[transition-state theory on rev-vdW-DF2//r2SCAN+rVV10] amorphous Al2O3 with 7.2 OH/nm², reaction O-H* + Ru(tmm)(CO)3 → O-Ru(CO)3(tmm·H)* (Ru(tmm)(CO)3 = tricarbonyl(trimethylenemethane)ruthenium) at a full inhibitor layer of butylphosphonic acid (bound by BuPO3H2 + OH* → PC4H10O3* + H2O; 5.4 per nm²), less one molecule per cell,, at a gas pressure of 10 Pa, in a 1.11 nm² simulation cell (remark: not checked against measurements; from a constrained structure, not a true saddle; one patch of a glass that a learned potential made; the reference layer relaxed to a lower form; the slab has a lower form; with estimated vibrations): log10 of the first-order rate constant for reaction of the adsorbed species, in s⁻¹, at 250 °C = -61.1
[transition-state theory on ωB97M-V//r2SCAN+rVV10] a-Si3N4 with 4.3 NH2/nm² and 4.3 NH/nm², reaction [C2H3O2]* + HfCl4 → Cl* + [C2H3O2]HfCl3 at a full inhibitor layer of acetic acid (bound by AcOH + NH2* → C2H3O2* + NH3; 4.3 per nm²), at a gas pressure of 10 Pa, in a 1.16 nm² simulation cell (remark: not checked against measurements; its edge-sharing tetrahedra may be unusually reactive; one patch of a glass that a learned potential made; the slab has a lower form; with estimated vibrations): log10 of the first-order rate constant for reaction of the adsorbed species, in s⁻¹, at 250 °C = -14.6
[transition-state theory on rev-vdW-DF2//r2SCAN+rVV10] bare Ru(0001) surface, reaction AlMe3 → AlMe2* + Me* (AlMe3 = trimethylaluminium) at a full inhibitor layer of acetic acid (bound by AcOH → C2H3O2* + ½ H2; 7.6 per nm²), at a gas pressure of 10 Pa, in a 1.57 nm² simulation cell (remark: not checked against measurements; from a constrained structure, not a true saddle; the inhibitors move aside, over an unknown barrier; with estimated vibrations): log10 of the first-order rate constant for reaction of the adsorbed species, in s⁻¹, at 250 °C = -20.5
[transition-state theory on optB88-vdW//r2SCAN+rVV10] bare W(110) surface, reaction Ru(EtCp)2 → Ru(EtCp)* + EtCp* (Ru(EtCp)2 = bis(ethylcyclopentadienyl)ruthenium) at a full inhibitor layer of butylphosphonic acid (bound by BuPO3H2 → PC4H10O3* + ½ H2; 5.4 per nm²), less one molecule per cell,, at a gas pressure of 10 Pa, in a 1.48 nm² simulation cell (remark: not checked against measurements; from a constrained structure, not a true saddle; the inhibitors move aside, over an unknown barrier; the reference layer relaxed to a lower form; with estimated vibrations): log10 of the first-order rate constant for reaction of the adsorbed species, in s⁻¹, at 250 °C = -79.2
[transition-state theory on rev-vdW-DF2//r2SCAN+rVV10] SiOCH model surface of methylated a-SiO2 (2.8 Si-CH3/nm², 1.4 OH/nm²), reaction [C4H12NSi]* + RuCpEt(CO)2 → [C4H12NSi]Ru(C5H5)Et(CO)* + CO (RuCpEt(CO)2 = dicarbonyl(cyclopentadienyl)(ethyl)ruthenium) at a full inhibitor layer of bis(dimethylamino)dimethylsilane (bound by SiMe2(NMe2)2 + H* → SiC4H12N* + C2H7N; 0.7 per nm²), at a gas pressure of 10 Pa, in a 1.45 nm² simulation cell (remark: not checked against measurements; from a constrained structure, not a true saddle; one patch of a glass that a learned potential made; the slab may have a lower form; with estimated vibrations): log10 of the first-order rate constant for reaction of the adsorbed species, in s⁻¹, at 250 °C = -10.9
[transition-state theory on rev-vdW-DF2//r2SCAN+rVV10] amorphous HfO2 with 6.7 OH per nm², reaction HfCp2Cl2 → HfC10H10Cl* + Cl* (HfCp2Cl2 = dichlorobis(cyclopentadienyl)hafnium), 1.19 nm² cell, gas at 10 Pa (remark: this method missed its lab check on sticking probabilities; one patch of a glass that a learned potential made; the saddle covers only part of the step; with estimated vibrations): log10 of the first-order rate constant for reaction of the adsorbed species, in s⁻¹, at 250 °C = 1.1
[transition-state theory on rev-vdW-DF2//r2SCAN+rVV10] bare Mo(110) surface, reaction Mo(CO)6 → Mo(CO)5* + CO* at a full inhibitor layer of benzenethiol (bound by PhSH → C6H5* + S* + ½ H2; 2.0 per nm²), at a gas pressure of 10 Pa, in a 1.54 nm² simulation cell (remark: not checked against measurements; with estimated vibrations): log10 of the first-order rate constant for reaction of the adsorbed species, in s⁻¹, at 250 °C = 4.4